* monoclinic Ba2Pd6CuSb in No. 12: DFT (r2SCAN) unscreened intraband plasma energy 2.57 eV, minimum unscreened plasma energy over polarizations 2.14 eV, solar absorptance α_s (opaque) 47 %, visible light transmittance of a 10 nm film 25 %, width of the hyperbolic region 0.00 eV, average imaginary part of the interband relative permittivity (800–2500 nm) 25
* monoclinic Sr2YZrAs4 in No. 10: r2SCAN+rVV10 unscreened intraband plasma energy 2.77 eV, minimum unscreened plasma energy over polarizations 2.19 eV, lowest plasmon energy 15.32 eV, solar absorptance α_s (opaque) 62 %, visible light transmittance of a 10 nm film 44 %, width of the hyperbolic region 0.00 eV
* hexagonal Y2Pd6Sb3 in No. 189: DFT (r2SCAN) unscreened intraband plasma energy 2.91 eV, lowest plasmon energy 12.75 eV, Q_LSP (−ε′/ε″) at 633 nm 0.13, solar absorptance α_s (opaque) 42 %, visible light transmittance of a 10 nm film 28 %, width of the hyperbolic region 0.00 eV
* monoclinic Sc5O7 in No. 12: DFT (r2SCAN) unscreened intraband plasma energy 2.48 eV, minimum unscreened plasma energy over polarizations 1.33 eV, lowest plasmon energy 1.56 eV, width of the transparent region above the plasmon frequency 0.00 eV, solar absorptance α_s (opaque) 75 %, visible light transmittance of a 10 nm film 93 %
* orthorhombic TaNbV2Ni2 in No. 38: DFT (r2SCAN) unscreened intraband plasma energy 2.09 eV, minimum unscreened plasma energy over polarizations 1.84 eV, lowest plasmon energy 9.79 eV, Q_LSP (−ε′/ε″) at 633 nm 0.09, solar absorptance α_s (opaque) 36 %, visible light transmittance of a 10 nm film 15 %
* Ca3LaSe4 in Cmmm: r2SCAN+rVV10 unscreened intraband plasma energy 3.19 eV, minimum unscreened plasma energy over polarizations 2.98 eV, lowest plasmon energy 1.31 eV, interband absorption edge 1.52 eV, width of the transparent region above the plasmon frequency 0.21 eV, solar absorptance α_s (opaque) 72 %
* cubic Ti2RuRh in No. 225: DFT (r2SCAN) unscreened intraband plasma energy 4.64 eV, lowest plasmon energy 10.67 eV, solar absorptance α_s (opaque) 44 %, visible light transmittance of a 10 nm film 21 %, average imaginary part of the interband relative permittivity (800–2500 nm) 31
* orthorhombic AgAuZn5 in No. 74: DFT (r2SCAN) unscreened intraband plasma energy 6.42 eV, minimum unscreened plasma energy over polarizations 5.60 eV, lowest plasmon energy 10.72 eV, Q_LSP (−ε′/ε″) at 633 nm 0.15, solar absorptance α_s (opaque) 30 %, visible light transmittance of a 10 nm film 15 %
* orthorhombic SrMg2Ga6 in No. 71: DFT (r2SCAN) unscreened intraband plasma energy 4.25 eV, minimum unscreened plasma energy over polarizations 3.20 eV, lowest plasmon energy 13.05 eV, solar absorptance α_s (opaque) 41 %, visible light transmittance of a 10 nm film 12 %, width of the hyperbolic region 0.00 eV
* tetragonal Sr2ZnGa7 in No. 115: DFT (r2SCAN) unscreened intraband plasma energy 4.78 eV, minimum unscreened plasma energy over polarizations 2.58 eV, lowest plasmon energy 12.90 eV, solar absorptance α_s (opaque) 39 %, visible light transmittance of a 10 nm film 16 %, width of the hyperbolic region 0.02 eV
* triclinic Ta3Nb2Au2 in No. 2: DFT (r2SCAN) unscreened intraband plasma energy 4.12 eV, minimum unscreened plasma energy over polarizations 3.58 eV, lowest plasmon energy 15.47 eV, Q_LSP (−ε′/ε″) at 633 nm 0.30, solar absorptance α_s (opaque) 34 %, visible light transmittance of a 10 nm film 18 %
* 6H-perovskite NaBa3Ru2O9: DFT (r2SCAN) unscreened intraband plasma energy 0.43 eV, minimum unscreened plasma energy over polarizations 0.03 eV, lowest plasmon energy 0.61 eV, width of the transparent region above the plasmon frequency 0.80 eV, solar absorptance α_s (opaque) 79 %, visible light transmittance of a 10 nm film 78 %
* MgZn10Ga2 in Fmmm: DFT (r2SCAN) unscreened intraband plasma energy 6.80 eV, minimum unscreened plasma energy over polarizations 6.09 eV, lowest plasmon energy 12.42 eV, Q_LSP (−ε′/ε″) at 633 nm 1.4, solar absorptance α_s (opaque) 15 %, visible light transmittance of a 10 nm film 11 %
* hexagonal Ta2Co3P in No. 194: DFT (r2SCAN) unscreened intraband plasma energy 3.03 eV, minimum unscreened plasma energy over polarizations 2.46 eV, lowest plasmon energy 22.93 eV, Q_LSP (−ε′/ε″) at 633 nm 0.15, solar absorptance α_s (opaque) 40 %, visible light transmittance of a 10 nm film 23 %
* ScPd8Ag2 in C2/m: DFT (r2SCAN) unscreened intraband plasma energy 3.80 eV, minimum unscreened plasma energy over polarizations 3.32 eV, lowest plasmon energy 8.02 eV, Q_LSP (−ε′/ε″) at 633 nm 0.23, solar absorptance α_s (opaque) 37 %, visible light transmittance of a 10 nm film 20 %
* tetragonal LaRhAuSi2 in No. 119: DFT (r2SCAN) unscreened intraband plasma energy 4.60 eV, minimum unscreened plasma energy over polarizations 4.04 eV, lowest plasmon energy 14.82 eV, solar absorptance α_s (opaque) 44 %, visible light transmittance of a 10 nm film 34 %, width of the hyperbolic region 0.00 eV
* rhombohedral La6CoRh2Ir in No. 146: DFT (r2SCAN) unscreened intraband plasma energy 2.44 eV, minimum unscreened plasma energy over polarizations 2.32 eV, lowest plasmon energy 9.80 eV, solar absorptance α_s (opaque) 45 %, visible light transmittance of a 10 nm film 24 %, width of the hyperbolic region 0.00 eV
* monoclinic Ti2IrS6 in No. 12: r2SCAN+rVV10 unscreened intraband plasma energy 1.86 eV, minimum unscreened plasma energy over polarizations 0.24 eV, lowest plasmon energy 21.51 eV, solar absorptance α_s (opaque) 64 %, visible light transmittance of a 10 nm film 42 %, width of the hyperbolic region 0.21 eV
* tetragonal Sr2Pt4Al3Ge in No. 115: DFT (r2SCAN) unscreened intraband plasma energy 4.66 eV, minimum unscreened plasma energy over polarizations 2.96 eV, lowest plasmon energy 12.46 eV, Q_LSP (−ε′/ε″) at 633 nm 0.53, solar absorptance α_s (opaque) 33 %, visible light transmittance of a 10 nm film 30 %
* monoclinic Hg2AsF6 in No. 12: r2SCAN+rVV10 unscreened intraband plasma energy 3.45 eV, minimum unscreened plasma energy over polarizations 0.21 eV, lowest plasmon energy 3.54 eV, interband absorption edge 7.01 eV, width of the transparent region above the plasmon frequency 3.47 eV, Q_LSP (−ε′/ε″) at 633 nm 0.64
* cubic Mo3AuN in No. 221: DFT (r2SCAN) unscreened intraband plasma energy 5.36 eV, lowest plasmon energy 11.74 eV, Q_LSP (−ε′/ε″) at 633 nm 0.21, solar absorptance α_s (opaque) 35 %, visible light transmittance of a 10 nm film 16 %, average imaginary part of the interband relative permittivity (800–2500 nm) 46
* rhombohedral Ag2Au3F6 in No. 167: DFT (r2SCAN) unscreened intraband plasma energy 2.53 eV, minimum unscreened plasma energy over polarizations 1.73 eV, lowest plasmon energy 1.26 eV, width of the transparent region above the plasmon frequency 0.73 eV, solar absorptance α_s (opaque) 74 %, visible light transmittance of a 10 nm film 84 %
* cubic MnAgAuAl in No. 216: DFT (r2SCAN) unscreened intraband plasma energy 7.04 eV, lowest plasmon energy 12.20 eV, Q_LSP (−ε′/ε″) at 633 nm 1.1, solar absorptance α_s (opaque) 34 %, visible light transmittance of a 10 nm film 48 %, average imaginary part of the interband relative permittivity (800–2500 nm) 16
* orthorhombic ZrWB2 in No. 38: DFT (r2SCAN) unscreened intraband plasma energy 3.33 eV, minimum unscreened plasma energy over polarizations 2.90 eV, lowest plasmon energy 22.04 eV, solar absorptance α_s (opaque) 44 %, visible light transmittance of a 10 nm film 23 %, width of the hyperbolic region 0.00 eV
* La4AuSeS2 in P2/m: r2SCAN+rVV10 unscreened intraband plasma energy 2.76 eV, minimum unscreened plasma energy over polarizations 2.44 eV, lowest plasmon energy 11.74 eV, Q_LSP (−ε′/ε″) at 633 nm 0.77, solar absorptance α_s (opaque) 51 %, visible light transmittance of a 10 nm film 69 %
* Ti5TaC3 in C2/m: DFT (r2SCAN) unscreened intraband plasma energy 3.37 eV, minimum unscreened plasma energy over polarizations 3.11 eV, lowest plasmon energy 16.91 eV, solar absorptance α_s (opaque) 51 %, visible light transmittance of a 10 nm film 29 %, width of the hyperbolic region 0.00 eV
* tetragonal SrCu4Sb2 in No. 136: DFT (r2SCAN) unscreened intraband plasma energy 3.55 eV, minimum unscreened plasma energy over polarizations 3.13 eV, lowest plasmon energy 13.88 eV, Q_LSP (−ε′/ε″) at 633 nm 0.08, solar absorptance α_s (opaque) 47 %, visible light transmittance of a 10 nm film 28 %
* Ti3Ni20B6 in Fm-3m: DFT (r2SCAN) unscreened intraband plasma energy 2.58 eV, lowest plasmon energy 9.70 eV, Q_LSP (−ε′/ε″) at 633 nm 0.11, solar absorptance α_s (opaque) 40 %, visible light transmittance of a 10 nm film 18 %, average imaginary part of the interband relative permittivity (800–2500 nm) 44
* tetragonal MoRh6Ga in No. 123: DFT (r2SCAN) unscreened intraband plasma energy 4.80 eV, minimum unscreened plasma energy over polarizations 3.87 eV, lowest plasmon energy 22.02 eV, Q_LSP (−ε′/ε″) at 633 nm 0.02, solar absorptance α_s (opaque) 30 %, visible light transmittance of a 10 nm film 7 %
* monoclinic Y3Zn4Si2 in No. 12: DFT (r2SCAN) unscreened intraband plasma energy 3.14 eV, minimum unscreened plasma energy over polarizations 2.19 eV, lowest plasmon energy 14.38 eV, Q_LSP (−ε′/ε″) at 633 nm 0.08, solar absorptance α_s (opaque) 48 %, visible light transmittance of a 10 nm film 32 %
* tetragonal Sr2ScPd4Sn3 in No. 115: DFT (r2SCAN) unscreened intraband plasma energy 3.42 eV, minimum unscreened plasma energy over polarizations 2.09 eV, lowest plasmon energy 12.01 eV, Q_LSP (−ε′/ε″) at 633 nm 0.44, solar absorptance α_s (opaque) 41 %, visible light transmittance of a 10 nm film 42 %
* monoclinic Hf4ON in No. 14: DFT (r2SCAN) unscreened intraband plasma energy 3.19 eV, minimum unscreened plasma energy over polarizations 2.48 eV, lowest plasmon energy 17.28 eV, solar absorptance α_s (opaque) 50 %, visible light transmittance of a 10 nm film 33 %, width of the hyperbolic region 0.00 eV